| formula | space group | functional | largest local magnetic moment (spin contribution) [Bohr magnetons] |
|---|---|---|---|
| BaMoAs2O8 | C2/m | DFT (PBE) | 0.995 |